one Li atom on free-standing graphene with a single C vacancy under 6% biaxial tensile strain, at the site where it adsorbs / r2SCAN+rVV10 / Bader charge of Li 0.90 e / Hirshfeld moment of Li 0.09 μB / net spin moment 3 μB / shortest Li-C distance 2.13 Å